First-principles data

When the reaction Mo(acac)* + O* → Mo(CH3C(O)CHC(CH2)O)* + OH* on Mo(321) (acac: acetylacetonate) is calculated with rev-vdW-DF2 (remark: this method missed its lab check; the barrier may be too low, as DFT didn't follow the whole path), the E<sub>act</sub> vs. separately adsorbed reactants is 1.19 eV.
We ran HSE06 at r2SCAN's lattice on a carbon dopant on an oxygen site next to a carbon dopant on an oxygen site (C<sub>O</sub>–C<sub>O</sub>) in bixbyite indium sesquioxide (charge +2, C2 symmetry, local vibrational mode: the only one, mainly a stretch of C-C) (remark: its lab check passed, but had no case like this) and found that its ν<sub>harm</sub> is 1939 cm^-1.
We ran RPBE-D3//r2SCAN+rVV10 on Hf(OtBu)4 adsorbed on hydroxylated monoclinic HfO2(-111), with 2.3 terminal OH and 2.3 bridging OH per nm² (molecular adsorption, coverage 0.57 nm⁻²) (remark: not checked against measurements) and found that its energy of adsorption, negative when adsorption is favorable is -2.07 eV.
We ran HSE06 ΔSCF on r2SCAN geometries on a Zn atom (with a share of the trapped electrons; neighbours O at 1.99, 2.03 and 2.12 Å; nearest metal Ga at 2.46 Å; 4.63 Å from the defect) at interstitial H (charge -1; as a hydroxyl; nearest metals In at 2.6 Å, In at 2.6 Å, Ga at 2.7 Å, Ga at 2.8 Å and In at 2.8 Å) in amorphous InGaZnO<sub>4</sub> with a low mass density of 5.24 g cm⁻³ (remark: not checked against measurements; a learned potential made the glass; metals trap two of the electrons, and in HSE06 such forms are almost never as stable as charge +1; without the cell's charged background, about 0.2 eV higher per unit of positive charge) and found that its Zn 2p core-level binding energy shift relative to the Zn average in the defect-free film is -0.09 eV.
We ran r2SCAN+rVV10 on the reaction SiH2Cl* + H* → SiH2* + HCl(g) (elimination from an adsorbed fragment; the group's Cl leaves with the other site's H, and its Si atom bonds to that site) at neighbouring atoms of two dimers in one row (Si-SiH2Cl and Si-H) on Si(001)-(2×1):H surface, apart from the reacting sites (2.36 nm² simulation cell) and found that its zero-point vibrational correction to E<sub>a</sub>, from the start of the path is -0.11 eV and its ΔE<sub>ZPE</sub> of the reaction, with the products at infinite separation is -0.08 eV.
When tetragonal (P42/nmc) ZrO2 with Y on 12.5% of the cation sites and compensating vacancies on 3.12% of the O sites, with the dopants filling adjacent cation planes in turn, normal to the polar phase's a axis (relaxed lattice, Zr<sub>28</sub>Y<sub>4</sub>O<sub>62</sub> simulation cell) is calculated with HSE06 hybrid DFT (remark: not checked against measurements; the tetragonal cell is distorted, and is tetragonal only on average), the minimum pseudocubic lattice parameter is 5.107 Å, the intermediate-length cell edge in the pseudocubic setting is 5.136 Å and the long-axis lattice parameter of the pseudocubic cell is 5.177 Å.
When gaseous TaBr5⁻ (doublet, anion of: tantalum pentabromide) is calculated with ωB97X-D3(BJ), the net atomic charge of tantalum in the Hirshfeld scheme is 0.33 e, the min. signed Hirshfeld charge on one Br atom is -0.33 e, the most positive Br net atomic charge by Hirshfeld partitioning is -0.20 e, the Hirshfeld N<sub>α</sub> − N<sub>β</sub> for the Ta atom is 0.78, the minimum Hirshfeld atomic spin population ρ<sub>s</sub>(Br) is 0.00 and the maximum Hirshfeld net spin (α − β) at any one bromine centre is 0.06.
We ran transition-state theory on HSE06-D3(BJ)//r2SCAN+rVV10 with a CCSD(T) cluster correction on the etch step (*O)2SiF(OH) + HF(g) + NH3(g) → (*O)2SiF2 + H2O(g) + NH3(g) (HF replacing OH, with NH3 as the proton's relay) on α-quartz SiO2(0001) with 9.7 geminal silanols per nm² (1.44 nm² cell) (remark: r2SCAN+rVV10 missed its lab check on barriers; a higher saddle may lie on the way; a lower adsorbed state, with the proton already passed, may exist; a proton is already shared or passed in the adsorbed state; the products lie above the transition state; the saddle covers only a later part of the step; the saddle may be that of another motion) and found that its log10 of the forward rate constant (s⁻¹) at 25 °C, starting from the adsorbed reactant is 5.7, its log10 of the forward rate constant (s⁻¹) at 250 °C, starting from the adsorbed reactant is 9.4 and its log10 of the forward rate constant (s⁻¹) at 600 °C, starting from the adsorbed reactant is 11.4.
When the reaction Sr(CH3)* + F* → Sr vacancy + SrF(CH3)(g) at a top Sr atom (originally bonded to 7 F) on SrF<sub>2</sub> (111) (in-plane supercell area: 1.29 nm2) is calculated with HSE06-D3(BJ)//r2SCAN+rVV10 (remark: not checked against measurements), the desorption energy of the volatile etch product is 6.27 eV.
We ran r2SCAN+rVV10 on an isolated slab with 6 metal-atom layers built from bulk P21/c ZrO<sub>2</sub> in the (100) orientation (2 HCl adsorbed on each surface per 28 Å² cell) (remark: not checked against measurements) and found that its mean bond distance for surface chlorine with 1 nearest-neighbour cation is 2.41 Å, its Bader charge averaged over surface Cl atoms with 1 cation–Cl bond is -0.63 e, its mean bond length of surface oxygen with 4 cation neighbours is 2.19 Å, its average Bader charge of 4-fold coordinated surface O is -1.35 e, its average M–OH bond length for surface OH coordinated to 2 cations is 2.16 Å and its avg. OH Bader charge (at the surface, bound to 2 cations) is -0.67 e.
When interstitial cobalt (Co<sub>i</sub>) in cubic cobalt monosilicide (#198) is calculated with RPBE + dilute-defect thermodynamics (remark: not checked against measurements), the effective E<sub>f</sub> of the defect in stoichiometric material at low T is 4.24 eV.
We ran r2SCAN+rVV10 on the reaction MoOF4 → MoOF3* + F* at a full inhibitor layer of acetylacetone (enol) (bound by Hacac → C5H7O2* + ½ H2; 3.4 per nm²) on clean TiN(100) (1.78 nm² periodic slab model) (remark: not checked against measurements) and found that its transition-state energy relative to the separated reactants is -0.40 eV, its shift of the transition-state energy by the inhibitor, inhibited less uninhibited surface, each at its best site is 3.65 eV and its energy change of reaction from isolated reactants to adsorbed products is -1.56 eV.
When the initial uptake of HfCl4 after the inhibitor bis(dimethylamino)dimethylsilane (100 Pa; a layer with a one-molecule gap in each cell wherever it stays, which leaves Co(0001) with none) on bare Co(0001) surface relative to amorphous SiO<sub>2</sub> with 4.1 OH nm⁻² (precursor partial pressure 10 Pa) is calculated with transition-state theory on optB88-vdW//r2SCAN+rVV10 (no better than guessing on published processes) (remark: r2SCAN+rVV10 missed its lab check on sticking probabilities; first steps on ideal surfaces, not a film's selectivity; one patch of a glass that a learned potential made; the slab has a lower form; this approach missed its lab check on selectivity; uptake on Co(0001) may be too high; uptake on SiO2 may be too high), the log10 of the uptake rate ratio of Co(0001) to SiO<sub>2</sub> at 150 °C is 0.1 and the log10 of the uptake rate ratio of Co(0001) to SiO<sub>2</sub> at 250 °C is 0.5.
We ran r2SCAN+rVV10 with HSE06 band edges on an interstitial silicon atom (Si<sub>i</sub>) in zinc-blende gallium(III) antimonide (#216) (remark: an unsure finite-size correction; a lower state may be missing; spin-orbit coupling matters here, and is left out; a charge may not be stable) and found that its (2+/+) defect level above the top of the valence band is 0.55 eV, its (2+/+) defect level below the bottom of the conduction band is 0.33 eV, its (+/0) defect level above the top of the valence band is 0.63 eV, its (+/0) defect level below the bottom of the conduction band is 0.25 eV, its (0/−) defect level above the top of the valence band is 0.87 eV and its (0/−) defect level below the bottom of the conduction band is 0.01 eV.
We ran r2SCAN+rVV10 on rescaled rev-vdW-DF2 geometries on subsurface H migration toward the (111) surface of Cu (adsorbed hydrogen at 15.8 atoms per nm² (8 per cell), only the most loosely bound atom below the surface, moving from its most favorable site between 2.15 and 4.3 Å deep to the most favorable one at most 2.15 Å deep) (remark: not checked against measurements; the saddle leads to a state with another adatom moved) and found that its overall energy barrier without zero-point correction is 0.20 eV.
When H interstitial in an amorphous In-Zn mixed oxide (In:Zn = 1:5 by moles of metal) (mean over 10 sites with 2 Zn around the site, Fermi level at the conduction band minimum, against ½H2) is calculated with HSE06 hybrid DFT (remark: a learned potential made the glass; not checked against measurements), the defect formation energy for q = -1, with only the hydride counted at q = -1 is 1.18 eV.
When an O atom (bonded to 2 In and 1 Ga; 2.55 Å from the defect) at an O vacancy holding two H (charge 0; as two H on metals; the missing O was bonded to 1 In, 1 Ga and 2 Zn; nearest metals Ga at 1.9 Å, Zn at 2.1 Å, Zn at 2.1 Å, In at 2.4 Å and Zn at 3.3 Å) in amorphous InGaZnO_x (In/Ga/Zn molar ratio 2/1/3) is calculated with LAK on r2SCAN geometries (remark: such values missed their lab check; a learned potential made the glass), the ¹⁷O quadrupolar coupling constant C_Q is 4.59 MHz.
We ran ωB97X-D3(BJ) on gaseous WF6(NMe3)⁺ (doublet, in loosely held pieces, cation of: hexafluoro(trimethylamine)tungsten) and found that its shortest tungsten–fluorine distance is 1.816 Å and its distance between the tungsten and nitrogen atoms is 4.026 Å.
We ran rev-vdW-DF2 on the band of the umbrella of CH3 bonded to C (one mode per cell) at the reacting site before the step Et* + H* → C2H6 (earlier: C2H6 dissociates at a bond to H) on clean Ru(0001) (slab model with a cell area of 1.0 nm²) (remark: such values missed their lab check in r2SCAN+rVV10) and found that its ν̃_harm is 1344 cm^-1.
When an O vacancy with added 2 H near the interface of amorphous SiO<sub>2</sub> on amorphous InGaZnO<sub>4</sub> (model 2) (5.7 Å into the a-SiO<sub>2</sub> from interface 2) is calculated with HISS (remark: one site in one model; shallow levels aren't counted; the passivant doesn't stay bonded at the defect; includes a wider rearrangement of the stack), the equilibrium trap charge state with E<sub>F</sub> at E<sub>v</sub> of a-InGaZnO<sub>4</sub> is 4 e and the most stable charge state when E<sub>F</sub> lies at the CBM of a-InGaZnO<sub>4</sub> is 0.00 e.
When a Zn atom (bonded to 4 O; 3.56 Å from the defect) at an O vacancy holding one H (charge +1; as H on metal; the missing O was bonded to 2 Ga and 1 Zn; nearest metals Ga at 1.7 Å, Zn at 2.9 Å, Ga at 3.0 Å, Zn at 3.4 Å and Zn at 3.4 Å) in non-crystalline Ga-Zn oxide of metal composition Ga:Zn = 1:2 is calculated with LAK on r2SCAN geometries (remark: such values missed their lab check; a learned potential made the glass; the sign means little, as η is near 1), the C_Q(⁶⁷Zn) is 18.1 MHz.
When a cadmium dopant on a gallium site next to a missing nitrogen atom (Cd<sub>Ga</sub>–V<sub>N</sub>) in wurtzite gallium(III) nitride (net spin moment: 1 μB for charge +1, 0 μB for charge 0) is calculated with r2SCAN meta-GGA (remark: one charge is never the lowest (negative U); such barriers missed their lab check, and real ones can be far lower), the classical activation energy for electron capture at charge +1, from the CC diagram is 0.71 eV and the classical hole trapping barrier from configuration-coordinate potential energy curves, defect charge 0 before capture is 0.13 eV.
When the reaction AlCpI2* → AlI2* + (Cp)* on Al/Ir-terminated IrAl(110) is calculated with optB88-vdW//rev-vdW-DF2 (remark: the same calculation in rev-vdW-DF2 missed its lab check; further bonds break past the saddle), the E<sub>TS</sub> − E<sub>IS</sub>, with the adsorbed reactant as initial state is 0.67 eV and the apparent activation barrier, referenced to the gas-phase reactant is -2.75 eV.
When F atom elimination from InHF<sub>2</sub> upon gas-phase electron capture to leave the InHF⁻ anion is calculated with CCSD(T)//ωB97X-D3(BJ) (remark: not checked against measurements), the thermochemical reaction threshold ΔE(0 K) is 2.79 eV.
We ran r2SCAN-D4//ωB97X-D3(BJ) on the gas-phase dissociative electron attachment e⁻ + ZrF2(NMe2)2 → ZrF2(NMe2) + NMe2⁻ (remark: not checked against measurements) and found that its thermochemical reaction threshold ΔE(0 K) is 3.12 eV.
When a Si atom (bonded to 3 Si at 2.35 to 2.40 Å; 0.0 Å from the defect's centre; 0.4 Å into the Si from the interface) at a Si dangling bond (backed by three Si, a model of the Pb1 centre) (charge -1; 0.4 Å into the Si from the interface) in a stack of (001)Si/SiO<sub>2</sub> structure is calculated with r2SCAN ΔSCF on HSE06 geometries (remark: atoms' shifts narrowly missed their lab check; one small model of the interface; the frozen core made Si's shifts 12% too large in test molecules), the ΔE<sub>B</sub>(Si 2p) referenced to the mean E<sub>B</sub> inside the Si without the defect is -1.47 eV.
We ran HISS on an O vacancy with added 2 H near the interface of amorphous Al2O3 on amorphous In3GaZn2O8 (5.2 Å into the amorphous Al2O3 from interface 1) (remark: one site in one model; shallow levels aren't counted; the passivant doesn't stay bonded at the defect) and found that its equilibrium trap charge state with E<sub>F</sub> at E<sub>v</sub> of a-In<sub>3</sub>GaZn<sub>2</sub>O<sub>8</sub> is 4 e and its most stable charge state when E<sub>F</sub> lies at the CBM of a-In<sub>3</sub>GaZn<sub>2</sub>O<sub>8</sub> is 2 e.
When the gas-phase reaction Al(iBu)3 + NH3 → Al(iBu)2(NH2) + isobutane is calculated with transition-state theory on CCSD(T)//PBE0-D3(BJ) (remark: not checked against measurements; the barrier from the reactants' complex may be much higher), the log10(k<sub>obs</sub>/s⁻¹) under pseudo-first-order conditions, 100 Pa co-reactant, 200 °C is -0.1, the log10(k<sub>obs</sub>/s⁻¹) under pseudo-first-order conditions, 100 Pa co-reactant, 300 °C is 0.4 and the log10(k<sub>obs</sub>/s⁻¹) under pseudo-first-order conditions, 100 Pa co-reactant, 400 °C is 0.8.
We ran RPBE//rev-vdW-DF2 on CH3CH(CH3)NCH2 adsorbed on Si-terminated CoSi2(111) (remark: the same calculation in rev-vdW-DF2 missed its lab check) and found that its E<sub>ad</sub> (negative = bound) is -0.28 eV and its formation energy taking CH<sub>4</sub>(g), NH<sub>3</sub>(g) and H<sub>2</sub>(g) as reference states is 4.47 eV.
We ran PBE0-D3(BJ)//ωB97X-D3(BJ) on the gas-phase dissociative electron attachment e⁻ + IrMe(CO)2 → Ir(CO)2 + CH3⁻ (remark: not checked against measurements) and found that its thermochemical reaction threshold ΔE(0 K) is 2.46 eV.
When the gas-phase ion-pair formation e⁻ + InMe2(OiPr) → InMe2⁺ + OiPr⁻ + e⁻ is calculated with CCSD(T)//ωB97X-D3(BJ) (remark: not checked against measurements), the thermochemical reaction threshold ΔE(0 K) is 7.63 eV.
When a Si atom (bonded to 3 C and Cl) of intact adsorbed SiMe3Cl on bare AlN(10-10) (coverage 1.08 per nm²) is calculated with r2SCAN ΔSCF on r2SCAN+rVV10 geometries (remark: its lab check passed, but had no case like this; at best metastable, as a reacted form is lower), the Si 2p3/2 core ionization energy (relative to the vacuum level of the surface with no adsorbate, calibrated using one experimental peak) is 106.87 eV.